Calculated properties

| compound | system | functional | remark | Hf Bader charge (ground state) [e] | Bader charge on Hf in the core-hole state, including the charge of the hole [e] |
|---|---|---|---|---|---|
| monoclinic HfO₂(1̄11) fluorinated to 18.3 F atoms/nm² | surface Hf atom (bonded to 4 F and 4 O; 2.2 Å below the adsorbate-free surface's top heavy atom) beside intact adsorbed EtSH, surface coverage 0.76 nm⁻² | r²SCAN on r²SCAN+rVV10 geometries | the surface is metastable, as it has a lower form; a bond of the surface opens | 2.73 | 2.92 |